Computed values

At the r²SCAN level, Mg2Cd2SeTe3 (Pmmm) shows a density of states within about 0.4 eV of the Fermi level of 0.117 states/eV per atom.